Q: What does DFT-r2SCAN give for vanadyl phosphate (P4/nmm)?
A: The calculated density is 3.340 g/cm³, the average nearest-neighbour interatomic distance is 1.543 Å, the unit cell dimension a is 6.108 Å, the unit-cell edge length c is 4.316 Å and the average bond length from V to its 6 closest atoms is 1.960 Å.

Task: estimate the DFT-PBEsol result for the (112̄0) face of Co₃Zn (R3̄m) (6.3 Å film).
Answer: surface energy γ 2.36 J m⁻²

Task: estimate the DFT-PBEsol result for LaNiO₃ (R3̄c).
Answer: near-Fermi-level density of states (DOS, window half-width ≈ 0.4 eV) 0.423 states/eV per atom

Experiment gives undoped Li2MnSnSe4 (orthorhombic) a band gap of 2.03 eV.
Q: What does DFT-r2SCAN give for a neutral vacancy on the Se sublattice (V_Se) in Li₂MnSnSe₄ (I4̄) (32-atom cell)?
A: The computed largest gap near EF is 1.541 eV and the computed ε(lowest unoccupied) − ε(highest occupied) is 1.541 eV.